Computed values

When a suspended 0.94 nm diameter [111]-oriented nanowire of Mo (Im$\bar{3}$m) (resolved by projection on spheres around the atoms, axial current, 300 K, 12 atoms in the 1D unit cell) is calculated with r²SCAN (remark: magnetic here, unlike the bulk, perhaps spuriously; functionals differ widely on its moments; another spin state competes; the k-mesh may miscount a channel), the share of the ballistic conductance (on the undercoordinated atoms) is 88.0 %.
When an unsupported (100) film with a thickness of 1.83 nm, made of zirconium nitride (ZrN) (Fm$\bar{3}$m) (8 ML, T = 300 K, I ∥ [011], atomic-sphere projection) is calculated with r²SCAN, the share of the ballistic conductance (layer 1 from the top, Zr/N) is 11.5 %, the share of the ballistic conductance (layer 2 from the top, Zr/N) is 14.0 %, the share of the ballistic conductance (layer 3 from the top, Zr/N) is 11.9 % and the share of the ballistic conductance (layer 4 from the top, Zr/N) is 12.6 %.
When an unsupported (111) film with a thickness of 1.84 nm, made of cobalt silicide (CoSi$_2$) (Fm$\bar{3}$m) (18-atomic-layer slab, Si-terminated on both sides, unrelaxed spacing of 0.77 Å to the subsurface Co layer, T = 300 K, transport along [10$\bar{1}$], projected onto atomic spheres) is calculated with r²SCAN, the share of the ballistic conductance (layer 1 from the top, Si) is 2.8 %, the share of the ballistic conductance (layer 2 from the top, Co) is 15.3 %, the share of the ballistic conductance (layer 3 from the top, Si) is 1.9 %, the share of the ballistic conductance (layer 4 from the top, Si) is 1.7 %, the share of the ballistic conductance (layer 5 from the top, Co) is 11.6 % and the share of the ballistic conductance (layer 6 from the top, Si) is 1.7 %.
We ran r²SCAN on a free-standing 3 nm thick (110) film of Ir (Fm-3m) (22 atomic layers, 300 K, current along [1-10], by projection on atomic spheres) and found that its share of the ballistic conductance (layer 1 from the top) is 6.6 %, its share of the ballistic conductance (layer 2 from the top) is 5.4 %, its share of the ballistic conductance (layer 3 from the top) is 3.9 %, its share of the ballistic conductance (layer 4 from the top) is 4.1 %, its share of the ballistic conductance (layer 5 from the top) is 4.2 % and its share of the ballistic conductance (layer 6 from the top) is 4.1 %.
When a suspended 1.21 nm diameter [2$\bar{1}$$\bar{1}$0]-oriented nanowire of Ru (P6$_3$/mmc) (resolved by projection on spheres around the atoms, axial current, 300 K, 23 atoms in the 1D unit cell) is calculated with r²SCAN (remark: magnetic here, unlike the bulk, perhaps spuriously; functionals differ widely on its moments; its moments gain little, and may vanish with more k-points), the share of the ballistic conductance (on the undercoordinated atoms) is 67.0 %.
When an unsupported (110) film with a thickness of 0.91 nm, made of tungsten silicide (WSi$_2$) (I4/mmm) (4 ML, T = 300 K, I ∥ [1$\bar{1}$$\bar{1}$], atomic-sphere projection) is calculated with r²SCAN, the share of the ballistic conductance (layer 1 from the top, W/Si) is 34.8 % and the share of the ballistic conductance (layer 2 from the top, W/Si) is 15.2 %.
When an unsupported (110) film with a thickness of 1.42 nm, made of intermetallic NiAl (Pm$\bar{3}$m) (7 ML, T = 300 K, I ∥ [001], atomic-sphere projection) is calculated with r²SCAN, the share of the ballistic conductance (layer 1 from the top, Al/Ni) is 16.5 %, the share of the ballistic conductance (layer 2 from the top, Al/Ni) is 13.4 %, the share of the ballistic conductance (layer 3 from the top, Al/Ni) is 13.4 % and the share of the ballistic conductance (layer 4 from the top, Al/Ni) is 13.3 %.
We ran r²SCAN on a free-standing 0.76 nm diameter [001] nanowire of PtSi (Pnma) (18 atoms per repeat, as Pt9Si9, 300 K, current along the wire, by projection on atomic spheres) (remark: partly reconstructed from the ideal cut; gapped, so only thermal carriers conduct and the value is very unsure) and found that its share of the ballistic conductance (on the undercoordinated atoms) is 91.0 %.
We ran r²SCAN on an unsupported (100) film with a thickness of 0.5 nm, made of tantalum phosphide (TaP) (I4$_1$md) (3 ML, T = 300 K, I ∥ [010], atomic-sphere projection) (remark: magnetic here, unlike the bulk, perhaps spuriously) and found that its share of the ballistic conductance (layer 1 from the top, Ta/P) is 35.1 % and its share of the ballistic conductance (layer 2 from the top, Ta/P) is 29.8 %.
We ran r²SCAN on an unsupported (110) film with a thickness of 1.84 nm, made of intermetallic CuAl$_2$ (I4/mcm) (ordered nitrogen adsorption at 4.9 atoms/nm² on the upper face of a slab of 17 atomic planes, each side ending in Al initially 1.35 Å from the Al plane beneath, conduction along [001] at 300 K, decomposed by atomic-sphere weights) and found that its share of the ballistic conductance (on the adsorbed N) is 3.8 %, its share of the ballistic conductance (layer 1 from the top, Al) is 4.6 %, its share of the ballistic conductance (layer 2 from the top, Al) is 1.4 %, its share of the ballistic conductance (layer 3 from the top, Cu) is 11.8 %, its share of the ballistic conductance (layer 4 from the top, Al) is 2.8 % and its share of the ballistic conductance (layer 5 from the top, Al) is 5.3 %.
We ran r²SCAN on an unsupported (0001) film with a thickness of 0.63 nm, made of vanadium silicide (VSi$_2$) (P6$_2$22) (3 ML, T = 300 K, I ∥ [11$\bar{2}$0], atomic-sphere projection) (remark: magnetic here, unlike the bulk, perhaps spuriously) and found that its share of the ballistic conductance (layer 1 from the top, V/Si) is 37.5 %, its share of the ballistic conductance (layer 2 from the top, V/Si) is 28.4 % and its share of the ballistic conductance (layer 3 from the top, V/Si) is 34.0 %.
When an unsupported (111) film with a thickness of 1.4 nm, made of Co (Fm$\bar{3}$m) (7 ML, T = 300 K, I ∥ [10$\bar{1}$], atomic-sphere projection) is calculated with GGA-PBEsol, the share of the ballistic conductance (layer 1 from the top) is 14.5 %, the share of the ballistic conductance (layer 2 from the top) is 11.8 %, the share of the ballistic conductance (layer 3 from the top) is 16.9 % and the share of the ballistic conductance (layer 4 from the top) is 13.6 %.
We ran r²SCAN on a free-standing 0.59 nm diameter [001] nanowire of IrSi (Pnma) (12 atoms per repeat, as Ir6Si6, 300 K, current along the wire, by projection on atomic spheres) (remark: partly reconstructed from the ideal cut; magnetic here, unlike the bulk, perhaps spuriously; its moments gain little, and may vanish with more k-points) and found that its share of the ballistic conductance (on the undercoordinated atoms) is 99.0 %.
We ran GGA-PBEsol on an unsupported (100) film with a thickness of 2.96 nm, made of intermetallic CoAl (Pm$\bar{3}$m) (21 atomic layers, Al-terminated on both sides, T = 300 K, transport along [010], projected onto atomic spheres) and found that its share of the ballistic conductance (layer 7 from the top, Al) is 0.3 %, its share of the ballistic conductance (layer 8 from the top, Co) is 8.0 %, its share of the ballistic conductance (layer 9 from the top, Al) is 0.3 %, its share of the ballistic conductance (layer 10 from the top, Co) is 7.7 % and its share of the ballistic conductance (layer 11 from the top, Al) is 0.3 %.
When a suspended 1.56 nm diameter [0001]-oriented nanowire of molybdenum phosphide (MoP) (P$\bar{6}$m2) (42 atoms per unit cell, composition Mo$_{21}$P$_{21}$, T = 300 K, transport along the wire axis, projected onto atomic spheres) is calculated with r²SCAN (remark: magnetic here, unlike the bulk, perhaps spuriously; functionals differ widely on its moments; its moments gain little, and may vanish with more k-points; the k-mesh may miscount a channel), the share of the ballistic conductance (on the undercoordinated atoms) is 49.0 %.
When an unsupported (110) film with a thickness of 0.76 nm, made of Cu (Fm$\bar{3}$m) (6 atomic planes, ordered array of 5.5 Cl adatoms per nm² on the upper surface, at 300 K, current flow in the [1$\bar{1}$0] direction, resolved by projecting onto atom-centered spheres) is calculated with r²SCAN, the share of the ballistic conductance (on the adsorbed Cl) is 2.4 %, the share of the ballistic conductance (layer 1 from the top) is 14.9 %, the share of the ballistic conductance (layer 2 from the top) is 16.6 %, the share of the ballistic conductance (layer 3 from the top) is 16.4 %, the share of the ballistic conductance (layer 4 from the top) is 17.2 % and the share of the ballistic conductance (layer 5 from the top) is 16.6 %.